DFT-r2SCAN gives AgAu7In2Sb2 (space group C2/m) a principal EFG component Vzz at the Ag site of 0.27 ×10²¹ V/m².
r²SCAN+U gives Cs2Cu2IrO6 (space group R-3m) a principal EFG component Vzz at the Ir site of -17.6 ×10²¹ V/m², a quadrupole asymmetry parameter for iridium of 0.00, an Ir quadrupolar coupling constant CQ (absolute value) of 347 MHz and an Ir NQR frequency ν_NQR (highest line) of 174 MHz.
DFT-r2SCAN predicts that TiCoNiPt (space group Pmmm) has a principal EFG component Vzz at the Pt site of 7.47 ×10²¹ V/m² and a quadrupole asymmetry parameter for platinum of 0.98.
r²SCAN+rVV10 gives AuCl6HgTl2 (space group C2/m) a principal EFG component Vzz at the Au site of 9.77 ×10²¹ V/m², a quadrupole asymmetry parameter for gold of 0.08, an Au quadrupolar coupling constant CQ (absolute value) of 129 MHz and an Au NQR frequency ν_NQR (highest line) of 64.7 MHz.
DFT-r2SCAN gives AuBa3Pt (space group Cmmm) a principal EFG component Vzz at the Pt site of -10.7 ×10²¹ V/m² and a quadrupole asymmetry parameter for platinum of 0.50.
DFT-r2SCAN predicts that IrMg2Rh2Zn5 (space group P4/mbm) has a principal EFG component Vzz at the Ir site of 4.02 ×10²¹ V/m², a quadrupole asymmetry parameter for iridium of 0.00, an Ir quadrupolar coupling constant CQ (absolute value) of 79.2 MHz and an Ir NQR frequency ν_NQR (highest line) of 39.6 MHz.
DFT-r2SCAN predicts that TiNiSi-type GePtTi has a principal EFG component Vzz at the Pt site of -3.38 ×10²¹ V/m² and a quadrupole asymmetry parameter for platinum of 0.28.
DFT-r2SCAN predicts that Ca3Au2Ga4 (space group C2/m) has a principal EFG component Vzz at the Au site of 43.6 ×10²¹ V/m², a quadrupole asymmetry parameter for gold of 0.11, an Au quadrupolar coupling constant CQ (absolute value) of 577 MHz and an Au NQR frequency ν_NQR (highest line) of 289 MHz.
DFT-r2SCAN predicts that AuPd9Ti2 (space group P4/mmm) has a principal EFG component Vzz at the Au site of 5.59 ×10²¹ V/m² and a quadrupole asymmetry parameter for gold of 0.00.
DFT-r2SCAN gives AuNiPdTi (space group I-4m2) a principal EFG component Vzz at the Au site of -19.1 ×10²¹ V/m², a quadrupole asymmetry parameter for gold of 0.00, an Au quadrupolar coupling constant CQ (absolute value) of 253 MHz and an Au NQR frequency ν_NQR (highest line) of 126 MHz.
DFT-r2SCAN gives Sr2Pd2Pt (space group Immm) a principal EFG component Vzz at the Pt site of 19.2 ×10²¹ V/m² and a quadrupole asymmetry parameter for platinum of 0.71.
r²SCAN+rVV10 gives ordered Mg0.25Hg0.75Cl2 (space group R-3m) a principal EFG component Vzz at the Hg site of 5.99 ×10²¹ V/m² and a quadrupole asymmetry parameter for mercury of 0.14.
r²SCAN+rVV10 gives AuBrCs3F (space group P2_1/m) a principal EFG component Vzz at the Au site of -2.42 ×10²¹ V/m², a quadrupole asymmetry parameter for gold of 0.14, an Au quadrupolar coupling constant CQ (absolute value) of 31.9 MHz and an Au NQR frequency ν_NQR (highest line) of 16.0 MHz.
DFT-r2SCAN gives B4OsTm (space group Pbam) a principal EFG component Vzz at the Os site of 6.57 ×10²¹ V/m², a quadrupole asymmetry parameter for osmium of 0.60, an Os quadrupolar coupling constant CQ (absolute value) of 137 MHz and an Os NQR frequency ν_NQR (highest line) of 72.3 MHz.
DFT-r2SCAN predicts that IrLaP2Rh (space group P4/nmm) has a principal EFG component Vzz at the Ir site of -2.13 ×10²¹ V/m², a quadrupole asymmetry parameter for iridium of 0.00, an Ir quadrupolar coupling constant CQ (absolute value) of 42.1 MHz and an Ir NQR frequency ν_NQR (highest line) of 21.1 MHz.
DFT-r2SCAN gives IrPdV2 (space group P4/mmm) a principal EFG component Vzz at the Ir site of 8.10 ×10²¹ V/m² and a quadrupole asymmetry parameter for iridium of 0.00.
DFT-r2SCAN gives AuHf3Mn2 (space group P4/mmm) a principal EFG component Vzz at the Au site of -18.0 ×10²¹ V/m² and a quadrupole asymmetry parameter for gold of 0.00.
DFT-r2SCAN predicts that La4AuGaO (space group Cmcm) has a principal EFG component Vzz at the Au site of 47.2 ×10²¹ V/m², a quadrupole asymmetry parameter for gold of 0.02, an Au quadrupolar coupling constant CQ (absolute value) of 625 MHz and an Au NQR frequency ν_NQR (highest line) of 312 MHz.
DFT-r2SCAN gives Zr2Co3Pt (space group R-3m) a principal EFG component Vzz at the Zr site of 0.47 ×10²¹ V/m², a Zr quadrupolar coupling constant CQ (absolute value) of 2.00 MHz and a Zr NQR frequency ν_NQR (highest line) of 0.600 MHz.
r²SCAN+rVV10 gives Br8Hg2Pd (space group C2/m) a principal EFG component Vzz at the Hg site of 21.8 ×10²¹ V/m², a quadrupole asymmetry parameter for mercury of 0.37, a Hg quadrupolar coupling constant CQ (absolute value) of 204 MHz and a Hg NQR frequency ν_NQR (highest line) of 104 MHz.
DFT-r2SCAN gives InSr5Zn2 (space group I4/mcm) a principal EFG component Vzz at the Zn site of 1.82 ×10²¹ V/m², a quadrupole asymmetry parameter for zinc of 0.86, a Zn quadrupolar coupling constant CQ (absolute value) of 5.37 MHz and a Zn NQR frequency ν_NQR (highest line) of 1.45 MHz.
DFT-r2SCAN predicts that Ag3AuSr2Zn4 (space group P-4m2) has a principal EFG component Vzz at the Au site of 19.6 ×10²¹ V/m² and a quadrupole asymmetry parameter for gold of 0.00.
r²SCAN+rVV10 predicts that Cs2HgNbCl6 (space group C2/m) has a principal EFG component Vzz at the Hg site of -4.96 ×10²¹ V/m², a quadrupole asymmetry parameter for mercury of 0.20, a Hg quadrupolar coupling constant CQ (absolute value) of 46.4 MHz and a Hg NQR frequency ν_NQR (highest line) of 23.4 MHz.
DFT-r2SCAN gives AuCu2GaSe4 (space group I-42m) a principal EFG component Vzz at the Au site of 4.07 ×10²¹ V/m² and a quadrupole asymmetry parameter for gold of 0.00.
DFT-r2SCAN predicts that CaY3 (space group P-6m2) has a principal EFG component Vzz at the Ca site of -2.27 ×10²¹ V/m², a quadrupole asymmetry parameter for calcium of 0.00, a Ca quadrupolar coupling constant CQ (absolute value) of 2.24 MHz and a Ca NQR frequency ν_NQR (highest line) of 0.480 MHz.
DFT-r2SCAN gives SrCa2HgF8 (space group Pmmm) a principal EFG component Vzz at the Hg site of -2.79 ×10²¹ V/m², a quadrupole asymmetry parameter for mercury of 0.62, a Hg quadrupolar coupling constant CQ (absolute value) of 26.1 MHz and a Hg NQR frequency ν_NQR (highest line) of 13.9 MHz.
DFT-r2SCAN gives Au2Na2SSe (space group Amm2) a principal EFG component Vzz at the Au site of -53.1 ×10²¹ V/m², a quadrupole asymmetry parameter for gold of 0.23, an Au quadrupolar coupling constant CQ (absolute value) of 702 MHz and an Au NQR frequency ν_NQR (highest line) of 354 MHz.
DFT-r2SCAN gives Ca5Ag2Au (space group I4/mcm) a principal EFG component Vzz at the Au site of -9.76 ×10²¹ V/m², a quadrupole asymmetry parameter for gold of 0.00, an Au quadrupolar coupling constant CQ (absolute value) of 129 MHz and an Au NQR frequency ν_NQR (highest line) of 64.6 MHz.
DFT-r2SCAN predicts that AuC2Nb3 (space group P6_3/mmc) has a principal EFG component Vzz at the Au site of -30.5 ×10²¹ V/m², a quadrupole asymmetry parameter for gold of 0.00, an Au quadrupolar coupling constant CQ (absolute value) of 404 MHz and an Au NQR frequency ν_NQR (highest line) of 202 MHz.
DFT-r2SCAN gives BBaGeIr2 (space group I4mm) a principal EFG component Vzz at the Ir site of 27.1 ×10²¹ V/m² and a quadrupole asymmetry parameter for iridium of 0.46.
r²SCAN+rVV10 gives AuNb2S4 (space group P3m1) a principal EFG component Vzz at the Au site of -20.5 ×10²¹ V/m², a quadrupole asymmetry parameter for gold of 0.00, an Au quadrupolar coupling constant CQ (absolute value) of 271 MHz and an Au NQR frequency ν_NQR (highest line) of 135 MHz.
DFT-r2SCAN predicts that Ag2AuBi (space group P4/mmm) has a principal EFG component Vzz at the Au site of -2.75 ×10²¹ V/m², a quadrupole asymmetry parameter for gold of 0.00, an Au quadrupolar coupling constant CQ (absolute value) of 36.4 MHz and an Au NQR frequency ν_NQR (highest line) of 18.2 MHz.